Computed values

The band of the antisymmetric deformation of CH3 bonded to Si (6 modes per cell) at the reacting site before the step O-SiMe3* + AlMe3 → O-AlMe2* + SiMe4 (earlier: SiMe3(NMe2) binds at O-H and loses NMe2 as HNMe2) on α-cristobalite SiO2(101) with 4.9 single silanols per nm² (1.6 nm² cell) was studied in PBEsol (remark: not checked against measurements; rough, from few k-points), where its infrared intensity (per cell, summed over both in-plane directions) equals 6.3 km/mol.